| compound | space group | case | functional | remark | result |
|---|---|---|---|---|---|
| hydroxylated monoclinic HfO2(-111), with 2.3 terminal OH and 2.3 bridging OH per nm² | - | gain peak (mostly the bend of OH bonded to two Hf and Mo; the higher in wavenumber of 2 such) in the infrared difference spectrum (after less before, reacting groups only, field normal to the surface, 20 cm-1 line width) of the step Mo(CO)6 → Mo(CO)5* + CO, 1.3 nm² cell | r2SCAN+rVV10 | such values missed their lab check in r2SCAN+rVV10; the product may have lower forms | harmonic frequency ω 1249 cm^-1 |
| otherwise clean Si(001)-2×1 | - | band of the Si-Si stretch of SiH2 bonded to two Si (mixed with the motion of the slab's own bonds; the higher in wavenumber of 2 such; one mode per cell) at the reacting site before the step SiH2* → Si* + H2(g) (bridging the two atoms of one dimer (Si and Si)), 2.4 nm² cell | r2SCAN+rVV10 | - | harmonic frequency ω 516 cm^-1; harmonic frequency with H replaced by D 505 cm^-1 |
| β-Si3N4 | P63/m | interstitial N, charge +2, Cs symmetry, local vibrational mode: the only one, mainly a stretch of N-N | r2SCAN meta-GGA | - | harmonic frequency ω 1958 cm^-1; ν̃_harm (¹⁴N → ¹⁵N at the defect's N) 1922 cm^-1; harmonic vibrational wavenumber after ¹⁴N → ¹⁵N isotopic substitution of one N atom 1.17 Å from the defect's N 1929 cm^-1 |
| (0001)-oriented SiC (4H polytype) with one hydrogen atom bonded to each uppermost silicon atom | - | band of the Si-H stretch of SiH bonded to three C (4 modes per cell) at the reacting site after the step Si-H* + MoO2Cl2 → Si-MoO2Cl* + HCl, supercell cross-section 1.0 nm² | DFT (PBEsol) | the product may have lower forms | intensity-weighted average harmonic wavenumber 2140 cm^-1 |
| OH-terminated α-cristobalite SiO2(101) with 4.9 single Si-OH groups per nm² | - | band of the antisymmetric Mo-Cl stretch of Cl bonded to Mo (the lower in wavenumber of 2 such; one mode per cell) at the reacting site before the step O-MoCl4* + NH3 → O-MoCl3(NH2)* + HCl (earlier: MoCl5 binds at O-H and loses Cl as HCl), supercell cross-section 1.6 nm² | DFT (PBEsol) | such values missed their lab check in r2SCAN+rVV10; less sure, as it couples to atoms that were held | harmonic frequency ω 384 cm^-1 |
| hydroxylated α-Al2O3(0001), with 15.3 bridging OH per nm² | - | band of the O-H stretch of OH bonded to two Al (one mode per cell) at the reacting site after the step O-H* + O-MoF5* → (O)2MoF4* + HF (earlier: MoF6 binds at O-H and loses F as HF), 1.4 nm² cell | r2SCAN+rVV10 | such values missed their lab check in r2SCAN+rVV10; the product may have lower forms | harmonic frequency ω 3821 cm^-1; Morse-corrected vibrational frequency 3634 cm^-1; harmonic frequency with H replaced by D 2781 cm^-1 |
| wurtzite aluminum nitride | - | C at the N position neighboring the H interstitial, charge 0, Cs symmetry, local vibrational mode: the only one, mainly a stretch of C-H | RPBE at r2SCAN's lattice | - | harmonic frequency ω 2968 cm^-1 |
| wurtzite zinc oxide | P63mc | N at the O position neighboring the H interstitial, charge 0, Cs symmetry, local vibrational mode: the 2nd highest of 3, a bend or wag of H across its bond to N | RPBE at r2SCAN's lattice | - | harmonic frequency ω 801 cm^-1 |
| Ge(100)-(2×1), with one OH and one H on each dimer, and every OH on the same side of the row | - | band of the O-H stretch of OH bonded to Ge (one mode per cell) at the reacting site after the step O-H* + Hf(NEtMe)4 → O-Hf(NEtMe)3* + HNEtMe, 1.3 nm² cell | rev-vdW-DF2 | the product may have lower forms | harmonic frequency ω 3576 cm^-1 |
| monoclinic zirconium dioxide | - | N interstitial, charge +3, C1 symmetry, local vibrational mode: the highest of 3, mainly a stretch of O-N | r2SCAN meta-GGA | its lab check passed, but had no case like this | harmonic frequency ω 1285 cm^-1; ν̃_harm (¹⁴N → ¹⁵N at the defect's N) 1260 cm^-1; harmonic vibrational frequency with ¹⁸O substituted for ¹⁶O at an O site 1.26 Å from the defect N atom 1260 cm^-1 |
| zinc-blende aluminum arsenide | F-43m | O at the As position neighboring Si at the Al position, charge +1, C3v symmetry, local vibrational mode: the 3rd highest of 5, in a phonon gap | HSE06 at r2SCAN's lattice | its lab check passed, but had no case like this | harmonic wavenumber for a supercell of 64 lattice sites with single-k-point sampling 269 cm^-1 |